First-principles data

barium titanium oxide (BaTiO3) (space group Cmm2, No. 35), V(O)^0 center (5-fold site), biaxially strained by +2.4% in the (110) plane, supercell of 40 atoms, pure-element chemical potentials; DFT (PBE); E_form: 5.46 eV
HgSbS3 (space group P-1); DFT-LDA (remark: without LO-TO splitting); highest phonon wavenumber at q = 0 (without LO–TO splitting): 364 cm^-1